Cs2TcBr6, (110) film, about 11 Å thick (on the ordered crystal's own axes), with I for the outermost Br by HSE (remark: doubtful: the cells may be in different spin or electronic states, so their differences needn't come from the stated change) => density of states within about 0.2 eV of the Fermi energy 0.444 states/eV per atom
In1 Y2 Zn1, (110) thin film, around 10 Å in thickness by GGA-PBEsol => density of states within about 0.2 eV of the Fermi energy 0.997 states/eV per atom
Co1 Ru2(11-20) surface (#187), film 4.0 angstroms in thickness by r2SCAN+rVV10 => density of states within about 0.2 eV of the Fermi energy 1.039 states/eV per atom, spin polarization near the Fermi level -9.61 %, largest local magnetic moment (spin contribution) 2.144 Bohr magnetons
Ir1 Ru3(100) surface (#59), film 8.5 angstroms in thickness by GGA-PBEsol => density of states within about 0.2 eV of the Fermi energy 1.106 states/eV per atom
tetragonal molybdenum monoboride by HSE12s => density of states within about 0.2 eV of the Fermi energy 0.276 states/eV per atom
Mg3HfPd4 (P4/mmm), (110) surface, 9.2 Å film by GGA-PBEsol => density of states within about 0.2 eV of the Fermi energy 0.501 states/eV per atom
Ag1 Cu1 La2(110) surface (#123), film 7.9 angstroms in thickness by WC => density of states within about 0.2 eV of the Fermi energy 1.214 states/eV per atom
PuBr3 (plutonium tribromide) (#63), ultrathin sheet, 2-layer-thick film by rVV10 (remark: doubtful) => density of states within about 0.2 eV of the Fermi energy 1.373 states/eV per atom, spin polarization near the Fermi level 100 %
Pt2Al3 (P-3m1), (11-20) surface, 8.4 Å film by rMS-RPBEl => density of states within about 0.2 eV of the Fermi energy 0.269 states/eV per atom
RuCuZn2 (R-3m), (11-20) surface, 13.4 Å film by HSE => density of states within about 0.2 eV of the Fermi energy 0.307 states/eV per atom
Co5 Fe1 (#164) by HSE => density of states within about 0.2 eV of the Fermi energy 0.373 states/eV per atom, spin polarization near the Fermi level -40.89 %, largest local magnetic moment (spin contribution) 3.211 Bohr magnetons
Ag1 In4 Rh5(101) surface (#123), film 6.2 angstroms in thickness by GGA-PBEsol => density of states within about 0.2 eV of the Fermi energy 0.721 states/eV per atom
Ga1 Ti2(001) surface (#63), film 9.1 angstroms in thickness by GGA-PBEsol => density of states within about 0.2 eV of the Fermi energy 1.416 states/eV per atom
Al1 C2 Cr4 Ge1(11-20) surface (#187), film 7.1 angstroms in thickness by GGA-PBEsol => density of states within about 0.2 eV of the Fermi energy 0.806 states/eV per atom, spin polarization near the Fermi level 9.67 %, largest local magnetic moment (spin contribution) 1.859 Bohr magnetons
Ni4 Pd3 Pt1(100) surface (#139), film 9.4 angstroms in thickness by r²SCAN => density of states within about 0.2 eV of the Fermi energy 0.994 states/eV per atom, spin polarization near the Fermi level -69.80 %, largest local magnetic moment (spin contribution) 1.117 Bohr magnetons
Ag2 Au6 Ge1(010) surface (#65), film 7.0 angstroms in thickness by r²SCAN => density of states within about 0.2 eV of the Fermi energy 0.356 states/eV per atom
Ge1 Ir1(110) surface (#62), film 9.0 angstroms in thickness by r²SCAN => density of states within about 0.2 eV of the Fermi energy 0.452 states/eV per atom
Ag1 W6, (110) thin film, ~8 Å thick ({521} of the parent cubic lattice) by r²SCAN => density of states within about 0.2 eV of the Fermi energy 0.763 states/eV per atom
Mo1 Ta5(100) surface (#12), film 14.7 angstroms in thickness by MVS => density of states within about 0.2 eV of the Fermi energy 0.721 states/eV per atom
As2 Ga1 Y6, (10-10) thin film, slab thickness of about 14 Å, indexed in the ordered cell, Y atoms nearest the surface replaced with Lu by r²SCAN => density of states within about 0.2 eV of the Fermi energy 1.058 states/eV per atom
Mo3N2 (R-3m), (10-11) surface, 4.9 Å film by GGA-PBEsol => density of states within about 0.2 eV of the Fermi energy 0.557 states/eV per atom
Al2 Ni1(100) surface (#139), film 6.0 angstroms in thickness by r²SCAN (remark: doubtful) => density of states within about 0.2 eV of the Fermi energy 0.611 states/eV per atom
Co2 Fe3 Ni3(110) surface (#99), film 3.4 angstroms in thickness by GGA-PBEsol => density of states within about 0.2 eV of the Fermi energy 1.191 states/eV per atom, spin polarization near the Fermi level -70.96 %, largest local magnetic moment (spin contribution) 2.949 Bohr magnetons
Al1 Ni4 Zn1 Zr2 (#164) by HISS => density of states within about 0.2 eV of the Fermi energy 0.530 states/eV per atom
Mo3 Nb1 W1(100) surface (#107), film 11.1 angstroms in thickness by r2SCAN+SOC => density of states within about 0.2 eV of the Fermi energy 0.836 states/eV per atom
Bi1 In1 Ni1(110) surface (#216), film 6.7 angstroms in thickness by r²SCAN => density of states within about 0.2 eV of the Fermi energy 0.620 states/eV per atom
Ba1 Cr1 S3(10-10) surface (#194), film 5.7 angstroms in thickness by r²SCAN => density of states within about 0.2 eV of the Fermi energy 0.394 states/eV per atom, spin polarization near the Fermi level 73.27 %, largest local magnetic moment (spin contribution) 2.376 Bohr magnetons
Fe3C-type Pt3Si(100) surface, film 13.8 angstroms in thickness by GGA-PBEsol => density of states within about 0.2 eV of the Fermi energy 0.391 states/eV per atom
Mo2 Ta1 W2 (#166) by GGA-PBEsol => density of states within about 0.2 eV of the Fermi energy 0.426 states/eV per atom
La5 Sb6 Y1(010) surface (#12), film 20.4 angstroms in thickness by r2SCAN+SOC => density of states within about 0.2 eV of the Fermi energy 0.170 states/eV per atom
Ag2 Pt1 Y1(100) surface (#139), film 6.0 angstroms in thickness by WC => density of states within about 0.2 eV of the Fermi energy 0.585 states/eV per atom
NiB (I41/amd), (110) surface, 6.2 Å film by r2SCAN+rVV10 => density of states within about 0.2 eV of the Fermi energy 0.428 states/eV per atom